Computed values

Crystal; Space group; Case; Method; Remark; Highest-frequency Γ mode without LO–TO splitting [1/cm]
BiIn2SbS6; Pmn2_1; +1.5% biaxial strain in the (100) plane; MACE-MPA-0 (machine-learned potential); without LO-TO splitting; 331